Simulation summary

When InAl2GaAs2P2 (Pmm2) is calculated with DFT-PBEsol, the energy relative to the composition-weighted average of InGa₃As₂P₂ and InAl₃As₂P₂ in their Pmm2 forms is 0.207 meV/atom. We ran PBEsol+DMFT on CaCr₂Se₄ (P2/m, no. 10) and found that its largest persistent d-electron local moment in the paramagnet is 3.263 Bohr magnetons and its largest instantaneous d-shell magnetic moment is 3.464 Bohr magnetons. When a neutral vacancy on the Pt sublattice (V_Pt) (site 4 of 5) in Pt₅S₄Se₅Te (P3m1, no. 156) (45-atom cell) is calculated with HSE06+D3(BJ), the electronic density of states near the Fermi level (within about 0.4 eV) is 0.230 states/eV per atom. We ran DFT-PBEsol on FeRh₂Al₈ (Immm, no. 71) (remark: not the ground state) and found that its E_form is -0.53 eV/atom. When a neutral vacancy on the Se sublattice (V_Se) (next to 1 Al) in a sheet of InAlSe₃ (45-atom cell) is calculated with DFT-PBEsol (remark: doubtful), the valence band maximum below the vacuum level is 6.13 eV. When a neutral vacancy on the As sublattice (V_As) (site 2 of 6) in ordered Ga₀.₅Al₀.₅As (P3m1, no. 156) (36-atom cell, from the pure elements) is calculated with SevenNet-0 (machine-learned potential), the E_f is 2.59 eV. When Ni substituting for Al in ZnAl2Te4 (P-42m) (1 in 8) is calculated with SevenNet-l3i5 (machine-learned potential), the substitutional energy is 1.45 eV. We ran hybrid DFT (HSE06) on ScNiGe (010) (Pnma, no. 62) (4.0 Å film) and found that its calculated direct gap E_g,dir is 0.569 eV.